First-principles data

Task: estimate the r2SCAN+D4 result for BrOSc in R-3m.
Answer: magnetic moment per atom 0.0 μB per atom

Task: estimate the r²SCAN result for CrFeZr in Cmcm.
Answer: magnetic moment per atom 0.6 μB per atom

Q: What does r²SCAN give for Ba3O3Sr in P-1?
A: The magnetic moment per atom is 0.0 μB per atom.

Q: What does r2SCAN+rVV10 give for CuSnP in Pnma?
A: The magnetic moment per atom is 0.0 μB per atom.

Task: estimate the r2SCAN+rVV10 result for SiO2 in Cmc21.
Answer: magnetic moment per atom 0.0 μB per atom

Task: estimate the r2SCAN+U+rVV10 result for CoO7Ta2 in P-1.
Answer: magnetic moment per atom 0.0 μB per atom

Task: estimate the r2SCAN+rVV10 result for AsIrS3 in Cc.
Answer: magnetic moment per atom 0.0 μB per atom

Task: estimate the r²SCAN result for O6TiZr2 in P-31m.
Answer: magnetic moment per atom 0.0 μB per atom